DFT results

With HSE06, we obtain for ZnBeO2 (#33) a calculated band gap Eg of 4.77 eV.
When Mo2B (I4/mcm) is measured, the band gap is 0 eV (a metal, no gap). With r2SCAN+rVV10, we obtain for tetragonal Mo2B (I4/mcm) a calculated band gap Eg of 0.00 eV.
With r2SCAN, we obtain for AcAuTl (#216) a theoretical density of 11.03 g/cm³, an atomisation energy per atom of 3.64 eV per atom and a density of states at the Fermi energy of 1.583 per eV per atom.
With VASP (r2SCAN), we obtain for GaAs at strain ε = +0.48% (Ge content 2×10¹³ cm⁻³) an impurity ionization energy of 26.0 meV, an rms radius r_rms of 3.69 nm and a freeze-out temp. of 36.5 K.
Calculations on HfCu2Si2 (#139) with r2SCAN yield a formation energy per atom of -0.40 eV per atom.
With HSE06, we obtain for PbHg2F6 (Immm) a calculated band gap Eg of 3.35 eV.
Calculations on H2N–Si–Si–Br dimers at +1.5% strain with Quantum ESPRESSO (PBE, equivalent core) yield a N 1s binding energy shift of -0.26 eV.
Calculations on Ba4Ag3F11 (Immm) with r2SCAN+rVV10 yield a formation energy per atom of -3.02 eV per atom.
With our DFT code (LDA), we obtain for Sn in Si(001) under +1% strain exposed to I at Δμ_I = 0 eV a chemical potential at which the surface clears of -1.21 eV, a mean value of the surface stress of -0.0840 N/m and a distance to the nearest boundary in the phase diagram of 1.2 eV.
Calculations on Th2N2BrCl (#99) with r2SCAN yield a magnetic moment per atom of 0.00 μ_B/atom.
Calculations on the (100) surface of PrNi2Sb2 (P4/nmm) with RPBE yield a *CH3 adsorption energy ΔE from RPBE of 0.57 eV, an energy of carbon adsorption with the revised Perdew–Burke–Ernzerhof (RPBE) functional of 2.84 eV and an energy of adsorption of C minus that of CH3 using the Hammer–Hansen–Nørskov revised PBE (RPBE) functional of 2.27 eV.
With r2SCAN+rVV10, we obtain for UNbO5F (P-1) a magnetic moment per atom of 0.00 μ_B/atom.